HSE run on zinc-blende gallium phosphide, Mo hopping between interstitial positions, path: the lowest for long-range travel, charge 0 (remark: a change of spin could lower the barrier; not checked against measurements) finished: migration barrier = 1.66 eV, pressure derivative of the migration barrier, dE_m/dP = 17.5 Å^3, lowest slope of migration energy vs. tensile biaxial strain in the (001) plane among hop orientations = -128 meV/%, biaxial strain sensitivity of the activation energy for migration, (001) plane, tension positive, signed maximum over orientations = -73 meV/%, min. dE_m/dε over orientations (uniaxial stress ∥ [110], tensile ε > 0) = -86 meV/%, max. dE_m/dε over orientations (uniaxial stress ∥ [110], tensile ε > 0) = -1 meV/%
optB88-vdW on rev-vdW-DF2 geometries run on bare Nb(110), ordered monolayer of the carboxylic acid C7H6O2 (R-COOH → RCOO* + ½ H2, R = phenyl), 5.21 molecules per nm², 2 per cell (remark: this kind of calculation missed its lab check; such changes were mostly too negative; noisy by about 0.05 eV; a carboxylate has bent over, and binds through its carbon too) finished: work function change upon coating = -0.99 eV
transition-state theory on r²SCAN+rVV10 run on ZnSnO3 (amorphous), reaction Sn-O + H2O → Sn-OH + H-O of one molecule with one Sn-O bond, single site picked for low TS energy, d(Sn–O) = 2.15 Å, attacked Sn coordination 6 O, leaving O coordination 2 Sn + 1 Zn, angles to the bond at that O = 102°, 103° (remark: not checked against measurements; a learned potential made the glass; other bonds change too; may be several orders of magnitude too high; the search is unsure in glasses with a metal; the attacked bond doesn't fully break; no tunnelling or back reaction) finished: common logarithm of the rate constant in s⁻¹ at T = 25 °C, given a molecule neighboring the bond = 1.4, reaction rate per bond at 25 °C in equilibrium with a gas reservoir at 1 bar (log10 of the value in s⁻¹) = 0.9
PBEsol on HSE06 geometries run on zinc-blende gallium arsenide, B-H pair (B_Ga–H_i), charge 0, spin 1/2, about C3v symmetry, nucleus: Ga with 4 As at 2.44 to 2.46 Å, 5.95 Å from the atom with the most spin, mean of 3 alike finished: spin density integrated over the atom's Voronoi cell = 0.015 electrons
r²SCAN molecular dynamics run on disilicon dinitride oxide (Si2N2O), oxygen recoil atom, sinoite phase, lattice parameters c < b < a, knock-on atom bound to 2 Si, supercell of 200 atoms at 0 K, launched with 22.6 eV in the [-0.39 1 -0.21] direction, 48° from head-on toward a bonded neighbour, N atom 2.6 Å ahead and 0.6 Å off the launch line, single run finished: PE at 27.6 fs, referenced to the perfect lattice = 13.02 eV, PE at 41.95 fs, referenced to the perfect lattice = 18.11 eV, PE at 63.44 fs, referenced to the perfect lattice = 16.11 eV, PE at 92.28 fs, referenced to the perfect lattice = 16.74 eV, PE at 138.72 fs, referenced to the perfect lattice = 15.29 eV, PE at 210.78 fs, referenced to the perfect lattice = 14.57 eV
r²SCAN run on molybdenite (molybdenum disulfide) (P63/mmc), N-Nb pair (N_S–Nb_Mo), 2H polytype, at the measured lattice, charge -1, Cs symmetry, local vibrational mode: the 3rd highest of 4 finished: harmonic frequency ω = 537 cm^-1, localised-mode wavenumber in the harmonic approximation for ¹⁵N rather than ¹⁴N on the defect's N site = 520 cm^-1
r²SCAN+rVV10 run on pyridine adsorbed on bare Ni(100), coverage 1.04 per nm², intact (remark: this method missed its lab check) finished: electronic adsorption energy ΔE_ads, exothermic negative = -2.68 eV
transition-state theory on RPBE with PBEsol's prefactor run on isolated Cu adatom on 2 ML of pseudomorphic Ni on Ru(0001) (remark: not checked against measurements; the adatom is metastable, as it's lower once it enters or rearranges the surface; it's partly embedded in the top layer; the added element's arrangement is assumed; only a scale, as the barrier is under 3 kT) finished: hop frequency per pathway in the easiest direction at 100 °C = 3e+11 s⁻¹, hop frequency per pathway in the easiest direction at 250 °C = 6.5e+11 s⁻¹, hop frequency per pathway in the easiest direction at 400 °C = 1e+12 s⁻¹
r²SCAN+rVV10 on rev-vdW-DF2 geometries run on bare Rh(111), ordered monolayer of the thiol C11H25NS (R-SH → RS* + ½ H2, R = 11-aminoundecyl), 4.6 molecules per nm², 2 per cell (remark: this kind of calculation missed its lab check; such changes were mostly too negative) finished: work function change upon coating = -2.42 eV
GGA-PBEsol run on hydroxylated alpha-Al2O3 (0001) carrying 15.3 × 10¹⁴ bridging OH/cm², band of the C-C stretch of CH3 bonded to C (mixed with the C-C stretch of CH2 bonded to C and Si; one mode per cell) at the reacting site after the step O-H* + Si(nPr)Cl3 → O-Si(nPr)Cl2* + HCl, 1.4 nm² supercell (remark: not checked against measurements; the product may have lower forms) finished: infrared intensity I⊥ (per cell, field perpendicular to the surface plane) = 0.4 km/mol
r²SCAN+rVV10 run on amorphous InGaZnO4 with 6.9 OH per nm², reaction O-H* + InEt3 → O-InEt2* + C2H6 (first ligand exchange), 1.16 nm² cell (remark: one patch of a glass that a learned potential made) finished: computed pre-reaction bandgap of the thin slab with surface states included = 1.87 eV, computed thin-slab Eg at the TS including surface states = 1.75 eV, computed thin-slab band gap including surface states after the reaction and removal of any gaseous product = 1.84 eV
HISS run on interstitial Si near the interface of Si4O5N2 on Si(001), 0.3 Å into the amorphous Si4O5N2 from interface 1, bonded to 1 N + 3 Si at charge +2, bonded to 1 O + 2 Si at charge -2 (remark: one site in one model; shallow levels aren't counted) finished: most stable charge state over the full Si bandgap = 0.00 e
r²SCAN+rVV10 on rescaled r²SCAN geometries run on cobalt monosilicide (CoSi) (P213), bound I–vacancy pair, with the vacancy on the Si site,, iodine with 7 Co and 6 Si in its coordination shell (remark: not checked against measurements; the small cell strains the interstitial, raising its energy) finished: interstitial I–vacancy binding energy without zero-point correction (positive = attractive) = 8.84 eV, vacancy trap binding energy for the iodine interstitial (attraction positive, r2SCAN ZPVE included) = 8.84 eV
rev-vdW-DF2 run on Si(100)-(2×1):H with one H bonded to each Si of every dimer, band of the C-C stretch of CH3 bonded to C (mixed with the N-C stretch of CH2 bonded to C and N; the 3rd highest in wavenumber of 3 such; 2 modes per cell) at the reacting site after the step Si-H* + Hf(NEtMe)4 → Si-Hf(NEtMe)3* + HNEtMe, 1.2 nm² supercell (remark: not checked against measurements; the product may have lower forms) finished: infrared intensity I⊥ (per cell, field perpendicular to the surface plane) = 5.0 km/mol
rev-vdW-DF2 run on AlH(CH3)2 adsorbed on Al/Cu-terminated θ-CuAl2(101) (remark: this method missed its lab check) finished: adsorbate binding energy (negative = attractive) = -1.37 eV, reaction energy of formation from solid aluminum, gaseous CH4 and gaseous H2 = 0.42 eV
rev-vdW-DF2 run on CH3 adsorbate on the CoAl(110) slab with mixed Al–Co termination and a pre-existing adlayer of 6.6 Al(CH3) units per nm², 0.91 nm² surface supercell (remark: this method missed its lab check on clean surfaces; the layer rearranges into a higher form than its reference, and a lower one may exist) finished: adsorbate binding energy (negative = attractive) = -1.33 eV, shift in adsorption energy vs. the clean surface (positive if weaker) = 0.97 eV
r²SCAN+rVV10//rev-vdW-DF2 run on CH3F adsorbed on Al-terminated NiAl(100) (remark: the same calculation in rev-vdW-DF2 missed its lab check on binding energies) finished: harmonic Gibbs free energy of adsorption at 10 Pa and 200 °C = 0.54 eV, harmonic Gibbs free energy of adsorption at 10 Pa and 300 °C = 0.75 eV, harmonic Gibbs free energy of adsorption at 10 Pa and 400 °C = 0.95 eV
r²SCAN-D4/SMD//B3LYP-D4 run on aqueous reaction SiF3-N(SiH3)2 + HF + CH3COOH (Si–N cleavage, silicon nitride cluster model), 3 additional explicit water molecules, 1 M preassociated etchant, alternative associative pathway, not the lowest path found (remark: this method missed its lab check; ωB97M-V's Si-N barriers are far below those from measured etch rates) finished: maximum Gibbs energy rise from the reactants or any minimum to a later transition state at 25 °C = 26.4 kJ/mol
RPBE run on Ar at the Σ11 (332)[1-10] symmetric tilt grain boundary in bcc Mo, one solute atom per 0.93 nm² (remark: the same calculation in r2SCAN missed its lab check) finished: segregation energy at the preferred site with respect to the substitutional position in bulk Mo (negative = exothermic) = -1.67 eV
rev-vdW-DF2 on r²SCAN+rVV10 geometries run on one C atom on ML h-BN (freestanding, no defects) (remark: r2SCAN+rVV10 missed the one such barrier measured; bonds of the sheet break open; a trap on the path costs more to leave; the atom probably desorbs more easily than it passes; assumes that the spin changes freely; partly strain, at r2SCAN+rVV10's lattice constant) finished: penetration barrier through the sheet from the landing site = 1.61 eV
r²SCAN on HSE06 geometries run on diamond-cubic germanium, Ga-S pair (Ga_Ge–S_Ge), at the measured lattice, charge 0, spin 1/2, about C3v symmetry, nucleus: Ge with 4 Ge at 2.45 to 2.46 Å, 3.94 Å from the atom with the most spin, mean of 6 alike (remark: the cell is far too small for this state; sensitive to the k-mesh) finished: spin density integrated over the atom's Voronoi cell = 0.015 electrons
r²SCAN+rVV10 run on perovskite BaZrO3 with 1 Zr substituting for Ba and 1 Ba vacancy per 8 formula units, lowest-energy arrangement found, fully relaxed cell, space group Pmm2, pseudocubic a ≤ b ≤ c (remark: not checked against measurements; the cell is polar, so this may be a frozen ferroelectric's response; includes local shifts around the defects) finished: ionic polarization calculated from formal charges = 21.6 μC/cm2
r²SCAN+rVV10 run on isolated Ir atom adsorbed on the bare (10-10) facet of wurtzite ZnO (remark: this method missed its lab check on metal adatoms; one such structure, met by chance) finished: adsorption energy relative to the gas-phase atom after incorporation into or restructuring of the surface = -3.394 eV
RPBE//rev-vdW-DF2 run on surface reaction cyclo[CH(SiI3)CHCHCHCH](ads) → cyclo[CH(SiI2)CHCHCHCH](ads) + I(ads) on CoSi2(110) with mixed Co/Si termination (remark: DFT didn't follow the whole path) finished: transition-state energy relative to the adsorbed reactant = 0.74 eV, transition-state level on the energy profile, with the gas-phase reactant as zero = 0.81 eV